Simulation summary

SOGGA run on KRb3Tl2I6 (C2) finished: K2TlI3–Rb2TlI3 mixing energy (Immm endmembers as reference) = 0.676 meV per atom